TASK gives a near-interface Sn_In defect in a-Al2O3/In2O3(001) (bixbyite) (located in bixbyite-type In2O3 at a distance of 0.9 Å from interface 1) (remark: one site in one model; shallow levels aren't counted) a q (stable for all EF in the bixbyite In2O3 gap) of 1 e.